Computed values

- Nb_3 on TiN(111):O, with O in all sites of the next N layer, unreacted with the surface: DFT (PBEsol) (remark: the same calculation in r2SCAN+rVV10 missed its lab check; rests on an intact structure that is metastable against reacting with the surface; an idealized termination) energy of the non-flat (heaped or upright) geometry referenced to the flat-lying geometry 1.57 eV
- Ti_6 cluster supported on a MoTe2 monolayer, unreacted with the surface: rev-vdW-DF2 (remark: the same calculation in r2SCAN+rVV10 missed its lab check; the flat form isn't level) energy of the non-flat (heaped or upright) geometry referenced to the flat-lying geometry -1.51 eV
- a 2-atom Ta cluster on β-Si3N4(10-10) with 4.5 NH2 and 4.5 NH per nm², unreacted with the surface: HSE06+D3(BJ)//r²SCAN+rVV10 (remark: the same calculation in r2SCAN+rVV10 missed its lab check; may include a change of the surface itself; rests on an intact structure that is metastable against reacting with the surface; the flat form isn't level) energy of the non-flat (heaped or upright) geometry referenced to the flat-lying geometry -0.36 eV
- cluster of 5 bismuth atoms on adsorbate-free CoSi2(111) whose surface is a Si-Co-Si trilayer, unreacted with the surface: r²SCAN+rVV10 (remark: this method missed its lab check; a larger cell may hold a lower, longer shape) energy of the non-flat (heaped or upright) geometry referenced to the flat-lying geometry 0.61 eV
- Au_4 on clean RuAl(110), unreacted with the surface: r²SCAN+rVV10 (remark: this method missed its lab check; a larger cell may hold a lower, longer shape; the program warned about an electronic state; the slab's magnetism may be an artefact) energy of the non-flat (heaped or upright) geometry referenced to the flat-lying geometry 0.73 eV
- Zn_5 on α-Al2O3(0001) with 15.3 μ-OH per nm² (hydroxylated surface), unreacted with the surface: rev-vdW-DF2 (remark: the same calculation in r2SCAN+rVV10 missed its lab check; the flat form isn't level) energy of the non-flat (heaped or upright) geometry referenced to the flat-lying geometry -0.29 eV
- Sn_n cluster (n = 2) on silylated α-cristobalite SiO2(101) (OSiMe3 coverage 2.4 nm⁻², OH coverage 2.4 nm⁻²), unreacted with the surface: DFT (PBEsol) (remark: the same calculation in r2SCAN+rVV10 missed its lab check; may include a change of the surface itself; an atom lies within the surface) energy of the non-flat (heaped or upright) geometry referenced to the flat-lying geometry -0.13 eV
- Ta_4 cluster supported on a MoSe2 monolayer, unreacted with the surface: HSE06+D3(BJ)//r²SCAN+rVV10 (remark: the same calculation in r2SCAN+rVV10 missed its lab check; rests on an intact structure that is metastable against reacting with the surface; the program warned about an electronic state; the flat form isn't level) energy of the non-flat (heaped or upright) geometry referenced to the flat-lying geometry -1.36 eV